DFT results

When RuO$_2$ (P4$_2$/mnm, #136) (shear strain of +6.75% between the [100] and [001] directions) is calculated with r²SCAN (remark: doubtful: two programs disagree under PBEsol), the 589 nm reflectivity is 56.76 %, the k (589 nm) is 1.631 and the k (193 nm) is 1.080.
When Nb$_2$Cu (I4/mcm, #140) is calculated with r²SCAN, the 589 nm reflectivity is 61.38 %, the refractive index at 589 nm is 2.794, the k (589 nm) is 3.813, the refractive index at 193 nm is 1.071 and the k (193 nm) is 2.073.
We ran r²SCAN on YAsTe (Pnma, #62) (shear strain of +4.5% between the [001] and [100] directions) (remark: doubtful: the cells may differ in a second way, such as a distortion that only some of them made, so their differences needn't come from the stated change) and found that its 589 nm reflectivity is 40.81 %, its refractive index at 589 nm is 3.641, its k (589 nm) is 1.750, its refractive index at 193 nm is 1.397 and its k (193 nm) is 2.204.
We ran r²SCAN on Hf$_3$GeO (Cmcm, #63) and found that its 589 nm reflectivity is 49.62 %, its refractive index at 589 nm is 3.151 and its refractive index at 193 nm is 1.866.
We ran GGA-PBEsol on Mo$_2$Al$_3$ (I4/mmm, #139) (at a pressure of 1.5 GPa) and found that its 589 nm reflectivity is 56.21 %, its refractive index at 589 nm is 2.998, its k (589 nm) is 3.376, its refractive index at 193 nm is 1.807 and its k (193 nm) is 3.050.
When ZnCdSbN$_3$ (Cm, #8) is calculated with GGA-PBEsol, the 589 nm reflectivity is 23.31 %, the k (589 nm) is 0.656 and the refractive index at 193 nm is 2.232.
When MgNiGaO4 (Imma) is calculated with r²SCAN, the 589 nm reflectivity is 19.04 %, the refractive index at 589 nm is 2.315, the k (589 nm) is 0.670, the refractive index at 193 nm is 1.303 and the k (193 nm) is 0.628.
We ran r²SCAN on Zr$_2$Ta$_3$Cr (R-3m, #166) (+2.4% [1-100] uniaxial strain, lateral dimensions fixed) and found that its 589 nm reflectivity is 58.52 %, its refractive index at 589 nm is 3.769, its k (589 nm) is 3.688, its refractive index at 193 nm is 1.469 and its k (193 nm) is 2.591.
When RbNiO$_6$I (P312, #149) is calculated with GGA-PBEsol (remark: doubtful: two programs disagree under PBEsol), the 589 nm reflectivity is 22.93 %, the k (589 nm) is 0.829 and the refractive index at 193 nm is 1.329.
When BaSrCo$_4$P$_8$ (P4/mmm, #123) ((001)-plane biaxial strain: +3%) is calculated with LAK, the 589 nm reflectivity is 45.84 %, the refractive index at 589 nm is 3.095, the k (589 nm) is 2.467, the refractive index at 193 nm is 2.018 and the k (193 nm) is 1.718.
We ran GGA-PBEsol on CoNi$_3$Ge$_2$ (P4mm, #99) and found that its 589 nm reflectivity is 56.33 %, its refractive index at 589 nm is 3.405, its k (589 nm) is 3.433, its refractive index at 193 nm is 1.413 and its k (193 nm) is 2.035.
When InSbSeTe$_2$ (R3m, #160) (at a pressure of 6 GPa) is calculated with r²SCAN+D3(BJ), the 589 nm reflectivity is 53.78 %, the refractive index at 589 nm is 4.402, the k (589 nm) is 2.986, the refractive index at 193 nm is 1.380 and the k (193 nm) is 1.827.
We ran mBJ on Sn3GeTe4 (P2/c) (-3% uniaxial strain along [001]) and found that its 589 nm reflectivity is 71.50 %, its refractive index at 589 nm is 3.487, its k (589 nm) is 5.367, its refractive index at 193 nm is 1.356 and its k (193 nm) is 1.794.
We ran r²SCAN-L on MnPt$_6$In (P4/mmm, #123) (shear strain of +5.4% between the [110] and [001] directions) and found that its 589 nm reflectivity is 63.38 %, its refractive index at 589 nm is 3.542, its k (589 nm) is 4.249, its refractive index at 193 nm is 1.594 and its k (193 nm) is 1.796.
When Co$_9$ZnGa$_2$ (P4/mmm, #123) is calculated with GGA-PBEsol (remark: doubtful), the 589 nm reflectivity is 63.80 %, the k (589 nm) is 3.884, the refractive index at 193 nm is 1.450 and the k (193 nm) is 1.913.
When PdPt$_3$Sn$_8$ (Pm-3m, #221) is calculated with TM, the 589 nm reflectivity is 60.70 %, the k (589 nm) is 3.767 and the k (193 nm) is 2.356.